transition-state theory on rev-vdW-DF2//r2SCAN+rVV10 gives bis(cyclopentadienyl)dimethylhafnium adsorbed on a full inhibitor layer of aniline (bound by aniline → C6H6N* + ½ H2; 1.9 per nm²) on bare Ru(0001) slab (1.57 nm² surface unit cell) (remark: not checked against measurements; with estimated vibrations) a molecular desorption activation energy from the local Arrhenius slope at 250 °C of 0.61 eV, a log10 of the molecular desorption rate constant in s⁻¹ at 150 °C of 10.5, a log10 of the molecular desorption rate constant in s⁻¹ at 250 °C of 11.9 and a log10 of the molecular desorption rate constant in s⁻¹ at 350 °C of 12.8.
transition-state theory on optB88-vdW//r2SCAN+rVV10 gives the reaction MoO2Cl2 → MoO2Cl* + Cl* at a full inhibitor layer of aniline (bound by aniline → C6H6N* + ½ H2; 3.9 per nm²) on Mo(110) with a (2×1) overlayer of 0.5 ML O in threefold hollow sites (1.82 nm² periodic slab, gas held at 10 Pa) (remark: not checked against measurements; from a constrained structure, not a true saddle; the inhibitors move aside, over an unknown barrier; the top may be a constrained point on the way into the layer; with estimated vibrations) a log10 of the rate constant from the adsorbed state in s⁻¹ at 400 °C of 6.0.
transition-state theory on rev-vdW-DF2//r2SCAN+rVV10 gives the reaction Si-H* + Ru(tmm)(CO)3 → Si-Ru(CO)3(tmm·H)* (Ru(tmm)(CO)3 = tricarbonyl(trimethylenemethane)ruthenium) at a full inhibitor layer of (dimethylamino)trimethylsilane (bound by SiMe3(NMe2) + H* → SiC3H9* + C2H7N; 3.4 per nm²) on Si(100)-(2×1):OH,H (one pair per dimer, OH confined to one side of the dimer row) (1.18 nm² periodic slab, gas held at 10 Pa) (remark: not checked against measurements; a surface atom is drawn up, over an unknown barrier; an electron may have moved between the precursor and the surface; from a constrained structure, not a true saddle; its electronic state is in doubt; other bonds change too; the final products' energy is unknown; with estimated vibrations) a base-10 logarithm of the per-site net rate in s⁻¹ at 150 °C, assuming no competing reactions of -68.1, a base-10 logarithm of the per-site net rate in s⁻¹ at 250 °C, assuming no competing reactions of -55.3 and a base-10 logarithm of the per-site net rate in s⁻¹ at 350 °C, assuming no competing reactions of -46.6.
ωB97M-V//r2SCAN+rVV10 predicts that tricarbonyl(trimethylenemethane)ruthenium adsorbed on a full inhibitor layer of aniline (bound by aniline → aniline*; 3.3 per nm²), less one molecule per cell, on amorphous HfO₂ with a surface F density of 6.7 nm⁻² (1.19 nm² surface unit cell) (remark: not checked against measurements; one patch of a glass that a learned potential made; the slab has a lower form) has a molecular adsorption energy (negative if bound) of -0.75 eV.
transition-state theory on r2SCAN+rVV10 predicts that the reaction Ru(PhEt)(Et-chd) → Ru(PhEt)* + Et-chd (Ru(PhEt)(Et-chd) = (1-ethyl-1,4-cyclohexadiene)(ethylbenzene)ruthenium) on a-Al₂O₃ with an OH site density of 7.2 sites/nm² (1.11 nm² periodic slab, gas held at 10 Pa) (remark: this method missed its lab check on sticking probabilities; a lower path may exist; an upper limit; from a constrained structure, not a true saddle; one patch of a glass that a learned potential made; the slab has a lower form; with estimated vibrations) has a base-10 logarithm of the per-site net rate in s⁻¹ at 150 °C, assuming no competing reactions of -19.1 and a base-10 logarithm of the per-site net rate in s⁻¹ at 250 °C, assuming no competing reactions of -15.9.
transition-state theory on rev-vdW-DF2//r2SCAN+rVV10 predicts that trimethylindium adsorbed on a full inhibitor layer of aniline (bound by aniline → C6H6N* + ½ H2; 4.5 per nm²) on clean TiN(100) (1.78 nm² periodic slab, gas held at 10 Pa) (remark: not checked against measurements; with estimated vibrations) has a log10 θ_mol,eq (fractional, non-reactive) at 250 °C of -8.9.
transition-state theory on rev-vdW-DF2//r2SCAN+rVV10 gives the reaction N-H* + Ru(dmbd)(CO)3 → N-Ru(CO)3(dmbd·H)* (Ru(dmbd)(CO)3 = tricarbonyl(2,3-dimethylbutadiene)ruthenium) on amorphous Si3N4 with 4.3 F and 4.3 NH per nm² (1.16 nm² cell, gas at 10 Pa) (remark: this method missed its lab check on sticking probabilities; its edge-sharing tetrahedra may be unusually reactive; one patch of a glass that a learned potential made; the slab has a lower form; with estimated vibrations) a log10 of the rate constant from the adsorbed state in s⁻¹ at 250 °C of -5.3.
HSE06-D3(BJ)//r2SCAN+rVV10 gives the reaction O-H* + MoCl5 → O-MoCl4* + HCl on SiO₂(101) (α-cristobalite, 4.9 single SiOH/nm²) (1.63 nm² surface unit cell) (remark: r2SCAN+rVV10 missed its lab check on barriers; a lower path may exist; a proton moves first, over the path's highest saddle) a transition-state energy (relative to the separated reactants, after a proton's move) of -1.08 eV and a transition-state energy of a proton's move on adsorption (relative to the separated reactants) of -0.49 eV.
r2SCAN+rVV10 predicts that the reaction [C6H5N]H* + Ru(EtCp)2 → [C6H5N]Ru(EtCp)* + EtCpH (Ru(EtCp)2 = bis(ethylcyclopentadienyl)ruthenium) at a full inhibitor layer of aniline (bound by aniline → C6H6N* + ½ H2; 3.0 per nm²), less one molecule per cell, on bare Rh(111) (0.99 nm² cell) (remark: not checked against measurements; an unconfirmed saddle; r2SCAN+rVV10's magnetism here may be an artefact) has a transition-state energy referenced to the reactants at infinite separation of 1.48 eV and an activation barrier relative to the adsorbed state of 2.65 eV.
transition-state theory on rev-vdW-DF2//r2SCAN+rVV10 predicts that the reaction Hf(NMe2)4 → Hf(NMe2)3* + NMe2* (Hf(NMe2)4 = tetrakis(dimethylamido)hafnium) at a full inhibitor layer of butanethiol (bound by BuSH → C4H9S* + H*; 3.6 per nm²) on unpassivated (111)-oriented CoSi₂ with a terminal Si-Co-Si trilayer (1.10 nm² periodic slab, gas held at 10 Pa) (remark: not checked against measurements; a surface atom is drawn up, over an unknown barrier; from a constrained structure, not a true saddle; with estimated vibrations) has a log10 of the rate constant from the adsorbed state in s⁻¹ at 250 °C of -44.5.
r2SCAN+rVV10 gives the reaction Ru(EtCp)* + H2 → RuH(EtCp)* + H* (with that H on an atom that held the fragment) on Cu2O(100) with 5.6 bridging OH per nm² (a model of copper's native oxide), carrying the product of O-H* + Ru(EtCp)(NC4H4) → O-Ru(EtCp)* + pyrrole (1.43 nm² surface unit cell) (remark: the precursor's own reaction is doubtful) an atoms-in-molecules (AIM) charge of the reacting O atom at the transition state of -1.13 e and an atoms-in-molecules (AIM) charge of the reacting Ru atom at the transition state of 0.62 e.
optB88-vdW//r2SCAN+rVV10 gives the reaction C5H13O3Si* + H2O → C5H14O3Si + OH* at a full inhibitor layer of trimethoxy(propyl)silane (bound by Si(nPr)(OMe)3 + H* → SiC5H13O2* + CH4O; 2.0 per nm²) on amorphous WO₃ with an OH density of 4.1 nm⁻², as a model of native W oxide (1.46 nm² surface unit cell) (remark: r2SCAN+rVV10 missed its lab check on layers' densities and losses; a higher saddle may lie on the way; one patch of a glass that a learned potential made) an activation barrier relative to the adsorbed state of 1.40 eV and a transition-state energy referenced to the reactants at infinite separation of 1.05 eV.